First-principles data

| formula | symmetry | system | theory | remark | result |
|---|---|---|---|---|---|
| Ga-Zn-O in the amorphous phase (Ga:Zn at. ratio 5:1) | - | O atom (bonded to 2 Ga and 2 Zn; to 2 Ga and 1 Zn without the defect; 3.70 Å from the defect) at an O vacancy holding one H (charge -1; as H on metal; the missing O was bonded to 2 Ga and 1 Zn; nearest metals Ga at 1.2 Å, Ga at 1.8 Å, Zn at 2.5 Å, Ga at 3.3 Å and Ga at 3.3 Å) | LAK on r2SCAN geometries | such values missed their lab check; a learned potential made the glass; metals trap two of the electrons, and in HSE06 such forms are almost never as stable as charge +1 | ¹⁷O quadrupole coupling constant (C_Q) -2.19 MHz |
| In-Ga-O in the amorphous phase (In:Ga at. ratio 1:1) | - | O atom (bonded to 2 In and 1 Ga; 2.61 Å from the defect) at an O vacancy holding one H (charge -1; as H on metal; the missing O was bonded to 1 In and 2 Ga; nearest metals In at 1.5 Å, Ga at 1.7 Å, Ga at 2.7 Å, Ga at 3.5 Å and In at 3.7 Å) | r²SCAN | not checked against measurements; a learned potential made the glass; metals trap two of the electrons, and in HSE06 such forms are almost never as stable as charge +1; without the cell's charged background, about 0.2 eV higher per unit of positive charge; with the core hole its sign may differ | O 1s BE shift (initial state only) vs. mean O BE of the defect-free film 0.32 eV; initial-state O 1s core-level binding energy shift relative to the same atom in the defect-free structure 0.77 eV |
| Zn at the Σ11 (113)[1-10] symmetric tilt grain boundary in fcc Ir | - | substituting on the most compressed Ir site, one solute atom per 0.86 nm² | r²SCAN | this method missed its lab check | segregation energy ΔE_seg from a bulk Ir substitutional site (negative if bound) -0.03 eV |
| bare Mo(110) | - | surface Mo atom (bonded to 10 Mo, and to O of the adsorbate; level with the adsorbate-free surface's top heavy atom; one of 2 alike) beside reacted MeOH (split into CH3O (on Mo) and H (on Mo)), coverage 0.89 per nm² | r2SCAN ΔSCF on r2SCAN+rVV10 geometries | other products may be lower | Mo 3d5/2 BE (vs. EF, one-point calibration to experiment) 227.82 eV; Mo 3d5/2 BE shift from the substrate signal -0.08 eV; initial-state part of BE(Mo 3d5/2) − BE(substrate Mo 3d5/2) 0.03 eV; Mo 3d5/2 core-level shift from the substrate line (final-state part only) -0.11 eV |
| amorphous multicomponent oxide with In, Ga and Zn cations in a mole ratio of 1:2:1 | - | O atom (neighbours Ga at 1.86 Å (which has 4 O), Zn at 1.99 Å (4 O), In at 2.24 Å (5 O)), pristine, quenched model 3 | r²SCAN | not checked against measurements; a learned potential made the glass | O 1s BE shift (initial state only) vs. mean O BE of the defect-free film 0.22 eV |
| adsorbed AlHCl2 on Al/Ir-terminated IrAl(110) | - | - | detailed balance with unit sticking on rev-vdW-DF2 | this method missed its lab check on binding energies; a bond is so stretched that an adsorbate may be little more than its pieces | log10 of the thermal desorption rate constant k_des in s⁻¹ at 200 °C -14.9; log10 of the thermal desorption rate constant k_des in s⁻¹ at 300 °C -9.4; log10 of the thermal desorption rate constant k_des in s⁻¹ at 400 °C -5.6 |
| OH-terminated SiO2(101) (α-cristobalite, single silanols, 4.9 OH nm⁻²) | - | etch step (*O)2SiF2 + CH3F(g) → (*O)SiF3 + *OCH3 (CH3F breaking the Si-O back bond; once the site has reacted with 1 HF), lateral cell size: 1.63 nm² | transition-state theory on r2SCAN+rVV10 | this method missed its lab check on barriers | log10 of the reaction rate per free site in s⁻¹ from the gas phase at 1 Torr and 25 °C -33.4; log10 of the reaction rate per free site in s⁻¹ from the gas phase at 1 Torr and 250 °C -18.3; log10 of the reaction rate per free site in s⁻¹ from the gas phase at 1 Torr and 600 °C -10.0; log10(k/s⁻¹) for barrier crossing from the adsorbed state at 25 °C -30.6; log10(k/s⁻¹) for barrier crossing from the adsorbed state at 250 °C -12.6; log10(k/s⁻¹) for barrier crossing from the adsorbed state at 600 °C -3.0 |
| hydrolytic Si–N scission mediated by aqueous NH3 in a Si(NH2)3-NH2 cluster representing silicon nitride | - | associative pathway, 3 additional explicit waters, etchant concentration 1 mol/L | r2SCAN-D4/SMD//B3LYP-D4 | this method missed its lab check; the change with temperature is unreliable; ωB97M-V's Si-N barriers are far below those from measured etch rates | log₁₀(k_TST/s⁻¹) per bond (80 °C, [etchant] = 1 M) 3.4 |
| Cu (111), bare | - | reaction [C4H9S]* + MoO2Cl2 → Cl* + [C4H9S]MoO2Cl at a full inhibitor layer of butanethiol (bound by BuSH → C4H9S* + ½ H2; 6.1 per nm²), less one molecule per cell,, surface cell area 1.48 nm², p = 10 Pa | transition-state theory on rev-vdW-DF2//r2SCAN+rVV10 | not checked against measurements; from a constrained structure, not a true saddle; the top may be a constrained point on the way into the layer; with estimated vibrations | Arrhenius Ea of the reaction from the adsorbed state at 400 °C 0.44 eV; log10 of the rate constant from the adsorbed state in s⁻¹ at 400 °C 9.1; log10 kr (reverse reaction, kr in s⁻¹) at 400 °C 10.7; base-10 logarithm of the reactive sticking coefficient, 400 °C -2.7 |
| diamond cubic Si | Fd-3m | As on Si's site next to Pt on Si's site, charge -1, spin 1, about C3v symmetry, nucleus: Si with 4 Si at 2.35 to 2.36 Å, 5.99 Å from the atom with the most spin, mean of 3 alike | HSE06 | the ground state is unsure; sensitive to the k-mesh; rough, as it's sensitive to the k-mesh; the isotropic part lacks core polarization | Fermi-contact hyperfine coupling a for silicon-29 -5.75 MHz; silicon-29 dipolar hyperfine coupling constant (A∥ − A_iso)/2 -0.87 MHz |
| AlTa3C2 MAX phase | - | geometry optimized at the r²SCAN level | PBEsol + Boltzmann transport with a constant mean free path | the same calculation in r2SCAN missed its lab check | 295 K ordinary Hall coeff. (low field, B along a, − for electrons, + for holes) 5.88 ×10⁻¹⁰ m³/C; low-field ordinary Hall coefficient RH at 295 K for B ∥ c -61.2 ×10⁻¹⁰ m³/C; direction-averaged ordinary low-field Hall coefficient RH at 295 K (negative for electrons) -16.5 ×10⁻¹⁰ m³/C |
| bare (0001)-oriented ruthenium surface | - | C atom (in C6H18HfN3; bonded to 3 H and N; C-N 1.44 Å) of the adsorbed product of the step Hf(NMe2)4 → Hf(NMe2)3* + NMe2*, surface concentration Γ = 0.99 nm⁻² | RPBE ΔSCF on r2SCAN+rVV10 geometries | its lab check passed, but had no case like this; the product may have lower forms; the hole is probably overscreened in this small cell; a charge-transfer final state, so the main line may lie higher | C 1s BE (vs. EF, one-point calibration to experiment) 285.69 eV |